DFT results

Ti$_3$CN in #12 by DFT-r2SCAN → volumetric mass density 4.82 g/cm3, energy above the lowest-energy combination of other phases -2 meV per atom, cohesive energy E$_c$ 6.61 eV/atom, density of states at the Fermi level 0.34 per eV per atom